At the HSE06-D3(BJ)//r2SCAN+rVV10 level, the reaction ZnEt2 → ZnEt* + Et* (dissociative adsorption) on bare a-InGaZnO4 (1.16 nm² cell) (remark: one patch of a glass that a learned potential made) shows a calculated gap between the highest occupied and lowest unoccupied levels of the unreacted thin slab (surface states included) of 2.99 eV, a slab HOMO energy vs. vacuum before reaction of -8.03 eV, a slab LUMO energy relative to vacuum before the reaction step of -5.04 eV and a calculated HOMO–LUMO gap of the thin slab with adsorbed reaction products (including surface states) of 2.16 eV.
At the HSE06-D3(BJ)//r2SCAN+rVV10 level, the etch step (*Ge)2(*GeH)Ge(OH) + HF(g) → (*Ge)2GeF(OH) + *GeH2 (HF breaking the Ge-Ge dimer bond) on (100)-oriented germanium (2×1 surface, 1 OH + 1 H on each dimer, all OH on one side of the dimer row) (at the Ge that starts bonded to O at 1.80, Ge at 2.44, Ge at 2.45 and Ge at 2.51 Å, whose 2.51 Å bond breaks, 1.28 nm² cell) (remark: its k-points omit Γ, so the gap may be too wide) shows a calculated gap between the highest occupied and lowest unoccupied levels of the thin slab before reaction, including surface states of 1.77 eV, a slab HOMO energy vs. vacuum before the reaction step of -5.31 eV, a lowest unoccupied level of the slab relative to the vacuum level before reaction of -3.55 eV, a calculated band gap of the thin slab at the transition state, including surface states of 1.56 eV and a calculated HOMO–LUMO gap of the thin slab with the reaction products adsorbed, including surface states of 1.86 eV.
At the HSE06-D3(BJ)//r2SCAN+rVV10 level, the etch step (*GeCl)(*Si)2SiCl + Cl2(g) → (*Si)2SiCl2 + *GeCl2 (Cl2 breaking the Si-Ge dimer bond) on Si0.5Ge0.5(100)-(2×1), with one Cl on each dimer atom (at the Si that starts bonded to Cl at 2.05, Si at 2.34, Si at 2.36 and Ge at 2.47 Å, whose 2.47 Å bond breaks, 1.22 nm² cell) (remark: its k-points omit Γ, so the gap may be too wide; one random arrangement of the alloy) shows a calculated gap between the highest occupied and lowest unoccupied levels of the thin slab before reaction, including surface states of 1.89 eV, a slab HOMO energy vs. vacuum before the reaction step of -6.56 eV, a lowest unoccupied level of the slab relative to the vacuum level before reaction of -4.67 eV and a calculated HOMO–LUMO gap of the thin slab with the reaction products adsorbed, including surface states of 1.97 eV.
At the HSE06-D3(BJ)//r2SCAN+rVV10 level, the reaction Al-O-H* + SiMe3(NMe2) → Al-O-SiMe3* + HNMe2 (next cycle's ligand exchange; following O-H* + AlMe3 → O-AlMe2* + CH4 and then O-AlMe2* + H2O → O-AlMe(OH)* + CH4 and then O-AlMe(OH)* + H2O → O-Al(OH)2* + CH4; the grafted Al is bonded to one O and one OH of the surface) on SiO2(101) (α-cristobalite, 4.9 single silanols/nm²) (1.63 nm² cell) (remark: the starting surface has a lower form) shows a calculated gap between the highest occupied and lowest unoccupied levels of the unreacted thin slab (surface states included) of 7.22 eV, a slab HOMO energy vs. vacuum before reaction of -8.48 eV, a slab LUMO energy relative to vacuum before the reaction step of -1.26 eV, a calculated energy gap of the reacted thin slab including surface states once any gaseous product has left of 6.26 eV, a slab HOMO energy vs. vacuum after reaction (any gas-phase product removed) of -7.70 eV and an E_LUMO − E_vac of the slab after reaction, with any gaseous byproduct removed of -1.44 eV.
At the HSE06-D3(BJ)//r2SCAN+rVV10 level, the reaction O-H* + Si2Cl6 → O-Si(SiCl3)Cl2* + HCl (first ligand exchange; SiCl3 = trichlorosilyl) on chlorinated α-Al2O3(0001), 5.1 Cl (terminal) and 5.1 OH (bridging) per square nanometre (1.37 nm² cell) shows a calculated gap between the highest occupied and lowest unoccupied levels of the unreacted thin slab (surface states included) of 6.88 eV, a slab HOMO energy vs. vacuum before reaction of -9.46 eV, a slab LUMO energy relative to vacuum before the reaction step of -2.58 eV, a calculated energy gap of the reacted thin slab including surface states once any gaseous product has left of 5.21 eV, a slab HOMO energy vs. vacuum after reaction (any gas-phase product removed) of -8.47 eV and an E_LUMO − E_vac of the slab after reaction, with any gaseous byproduct removed of -3.26 eV.
At the HSE06-D3(BJ)//r2SCAN+rVV10 level, the reaction TiCl4 → TiCl3* + Cl* (dissociative adsorption) on bare Cu2O(111) (1.24 nm² cell) (remark: other bonds change too) shows a calculated HOMO–LUMO gap of the thin slab with adsorbed reaction products (including surface states) of 1.08 eV.
According to HSE06-D3(BJ)//r2SCAN+rVV10, the etch step (*N)SiF3 + Cl2(g) → *NCl + SiClF3(g) (Cl2 breaking the last Si-N back bond; once the site has reacted with 2 HF; the site also has a dative bond) on (0001)-oriented β-Si3N4 covered by NH2 and NH species at respective areal densities of 6.0 and 6.0 per nm² (1.50 nm² cell) (remark: other bonds change too; the reference surface relaxed to a lower form) has a calculated thin-slab E_gap incl. surface states after reaction and desorption of any volatile product of 4.07 eV, a highest occupied energy level of the slab relative to vacuum after the reaction step and removal of any gaseous product of -4.99 eV and a vacuum-referenced energy of the slab's lowest unoccupied state after reaction and desorption of any volatile product of -0.92 eV.
According to HSE06-D3(BJ)//r2SCAN+rVV10, the etch step (*NH)2(*O)SiF + HF(g) + NH3(g) → (*NH)2SiF2 + *OH + NH3(g) (HF breaking the Si-O back bond, with NH3 as the proton's relay) on amorphous Si2N2O with 1.7 NH2, 3.4 OH and 3.4 NH per nm² (at the Si that starts bonded to F at 1.59, O at 1.64, N at 1.69 and N at 1.71 Å, whose 1.64 Å bond breaks, 1.18 nm² cell) (remark: its edge-sharing tetrahedra may be unusually reactive; one patch of a glass that a learned potential made; one site of one small amorphous model; the surface is metastable, as it has a lower form) has a calculated thin-slab E_gap incl. surface states after reaction and desorption of any volatile product of 5.21 eV, a highest occupied energy level of the slab relative to vacuum after the reaction step and removal of any gaseous product of -6.50 eV and a vacuum-referenced energy of the slab's lowest unoccupied state after reaction and desorption of any volatile product of -1.29 eV.
At the r2SCAN+rVV10 level, the etch step (*Si)2(*SiF)SiF → the surface without it + SiF2(g) (SiF2 leaving, with its neighbour's F; biaxially strained by -2%) on Si(100)-(2×1), with one F on each dimer atom (1.14 nm² cell) (remark: its k-points omit Γ, so the gap may be too wide; the saddle covers only part of the step) shows a calculated band gap of the thin slab at the transition state, including surface states of 1.27 eV.
At the HSE06-D3(BJ)//r2SCAN+rVV10 level, the reaction O-H* + BBr3 → O-BBr2* + HBr (first ligand exchange) on hydroxylated monoclinic HfO2(-111), with 2.3 terminal OH and 2.3 bridging OH per nm² (1.31 nm² cell) (remark: the saddle covers only a later part of the step) shows a calculated thin-slab band gap including surface states at the transition state of 4.97 eV.
At the r2SCAN+rVV10 level, the etch step *Al + *OH + HI(g) → *Al-I + H2O(g) (HI turning OH into H2O) on AlN(0001) with 75% of the top-layer Al atoms terminated by OH and 25% by H2O (1.00 nm² cell) (remark: one edge is a state of the slab's back; the polar slab has an unscreened field; the surface is metastable, as it has a lower form) shows a calculated gap between the highest occupied and lowest unoccupied levels of the thin slab before reaction, including surface states of 3.47 eV.
At the HSE06-D3(BJ)//r2SCAN+rVV10 level, a neutral Be atom on Al's site in clean AlN(11-20) (1.07 nm² cell) (remark: includes a rearrangement of the surface; its k-points omit Γ, so the gap may be too wide) shows a calculated gap of the thin slab with its surface states (with Be in the fourth atomic layer) of 1.69 eV, a highest occupied level of the slab (with Be in the fourth atomic layer, relative to vacuum) of -6.33 eV, a lowest unoccupied level of the slab (with Be in the fourth atomic layer, relative to vacuum) of -4.64 eV, a calculated gap of the thin slab with its surface states (with Be in the fifth atomic layer) of 1.72 eV, a highest occupied level of the slab (with Be in the fifth atomic layer, relative to vacuum) of -6.56 eV and a lowest unoccupied level of the slab (with Be in the fifth atomic layer, relative to vacuum) of -4.83 eV.
According to HSE06-D3(BJ)//r2SCAN+rVV10, the reaction B(C2H5)3(g) → B(C2H5)2* + C2H5* (dissociative adsorption; B(C2H5)2 goes to the N atom and C2H5 to the Ga atom) at two bonded surface atoms (bare Ga and bare N) on GaN(11-20) (clean surface) (1.14 nm² cell) (remark: its k-points omit Γ, so the gap may be too wide) has a calculated gap between the highest occupied and lowest unoccupied levels of the unreacted thin slab (surface states included) of 3.94 eV, a slab HOMO energy vs. vacuum before reaction of -6.65 eV, a slab LUMO energy relative to vacuum before the reaction step of -2.70 eV, a calculated thin-slab band gap including surface states at the transition state of 3.79 eV and a calculated HOMO–LUMO gap of the thin slab with adsorbed reaction products (including surface states) of 3.62 eV.
According to HSE06-D3(BJ)//r2SCAN+rVV10, the etch step *Mg + *OH + HI(g) → *Mg-I + H2O(g) (HI turning OH into H2O) on hydroxylated MgO(111) with 13.1 μ-OH per nm² (0.91 nm² cell) has a calculated gap between the highest occupied and lowest unoccupied levels of the thin slab before reaction, including surface states of 3.84 eV, a slab HOMO energy vs. vacuum before the reaction step of -4.51 eV, a lowest unoccupied level of the slab relative to the vacuum level before reaction of -0.67 eV, a calculated thin-slab E_gap incl. surface states after reaction and desorption of any volatile product of 3.41 eV, a highest occupied energy level of the slab relative to vacuum after the reaction step and removal of any gaseous product of -6.18 eV and a vacuum-referenced energy of the slab's lowest unoccupied state after reaction and desorption of any volatile product of -2.77 eV.